{"formula": "barium scandium oxide Ba3Sc4O9", "sg": "#166", "case": "(02-27) surface plane", "xc": "DFT-r2SCAN", "surface energy [J/m²]": 1.08}
{"formula": "Ca2MnPd7P3", "sg": "I-4m2", "case": "(103) surface", "xc": "DFT-r2SCAN", "surface energy [J/m²]": 1.31}
{"formula": "(112) intermetallic Cu6Al5 surface", "sg": "#65", "xc": "DFT-r2SCAN", "surface energy [J/m²]": 1.09}
{"formula": "LaPt4Zn6", "sg": "P-6m2", "case": "(11-22) surface", "xc": "DFT-r2SCAN", "surface energy [J/m²]": 1.26}